First-principles data

ordered In0.6Al0.4P [I-4m2], +1% biaxial strain in the (001) plane | PET-OMat-S (machine-learned potential) | volume: 24 Å³ per atom
Au1 Ba1 Na1 Se2 [P2/c] | AM05 | computed smallest direct gap: 2.355 eV
SrFe2SiP [I4mm], on the lattice of CaFe2SiP | MACE-MPA-0 (machine-learned potential) (remark: without LO-TO splitting) | highest zone-center phonon: 389 cm⁻¹
rock-salt CsBr [Fm-3m] | DFT (r2SCAN) | computed smallest direct gap: 4.890 eV; vs lab value: CsBr (CsCl type, Pm-3m): band gap = 7.3 eV (mostly low-temperature values)
Y4SbS3 [Cmmm] | hybrid DFT (HSE06) | elastic Debye temperature: 369.0 K
C1 Ge4 Sn1 [I-4m2], at 3 GPa | DFT (LDA) | lowest optical phonon at the zone centre (negative if imaginary): 53.08 cm⁻¹
Ag1 B2 Ir2 Sc1 [Cmmm] | DFT (r2SCAN) | formation energy: -0.3 eV per atom
Ta1 Zr5 [P-62m] | DFT (PBEsol) | density: 8.172 g/cm³ | mean distance to the nearest neighbour: 3.051 Å | lattice constant a: 5.424 Å | lattice constant c: 5.081 Å | mean distance from the Zr site to its 12 nearest neighbours: 3.130 Å
Cs1 Nb1 Te4 Tl2 [I-42m] | evGW0@PBEsol | computed band gap: 2.7 eV
Br2 Cs2 I4 Na1 Rh1 [C2/m] | r2SCAN+D3(BJ) | formation energy: -1.4 eV per atom
Co6 Nb1 Ti1 [P4/mmm] | PBEsol+SOC | magnetic moment: 0.7 μB per atom
Ag1 Li1 Pd2 Ti2 [Amm2] | DFT (PBEsol) | formation energy: -0.3 eV per atom
Ga4 Mn1 [Im-3m], +2% biaxial strain in the (001) plane | HISS | volume: 19 Å³ per atom
Ga2 Ge2 Se5 [R3m] | TASK | density of states within about 0.2 eV of the Fermi level: 0.145 states/eV per atom
O8 Sc1 Ta2 Y1 [P2] | DFT (r2SCAN) | mean distance from the Sc site to its 8 nearest neighbours: 2.383 Å
Cu9 Rh2 Sn1 [Immm] | DFT (PBEsol) | bulk modulus: 170 GPa
Co1 Ga1 Mg1 [I4mm], on the lattice of MgRuGa | hybrid DFT (HSE06) (remark: doubtful; without LO-TO splitting) | highest zone-center phonon: 301 cm⁻¹
Ga1 In2 Se2 Te1 [P3m1], +1.6% uniaxial strain along [11-20], other dimensions held | HISS | computed smallest direct gap: 0.941 eV
ordered In0.5Al0.5BAs2 [Pmm2] | GW (G₀W₀@r2SCAN) | computed smallest direct gap: 0.907 eV
Al4 Ir1 Si2 Sr1 [P4/mmm] | DFT (r2SCAN) | formation energy: -0.6 eV per atom
ordered Ta0.5Nb0.5Pd [P4mm] | hybrid DFT (HSE06) (remark: without LO-TO splitting) | highest zone-center phonon: 228 cm⁻¹
Ti3InSi2 [P4/mmm] | hybrid DFT (HSE06) | computed band gap: 0.0 eV
BaSnO3 [Imma] | MACE-MPA-0 (machine-learned potential) | highest zone-centre vibration of the computed cell: 690.2 cm⁻¹
Mg2SnSiN4 [I-42m], -3% uniaxial strain along [100] | HSE06+BSE | refractive index at 589 nm with excitons: 2.324